Within DFT (r2SCAN), MoKRbCl₄Br₂ in C2, no. 5 (uniaxial strain ε = -2.4% along [001]) is found to have a longest Rb–neighbour distance in the first coordination sphere of 3.853 Å and an average lateral strain of 0.782 %.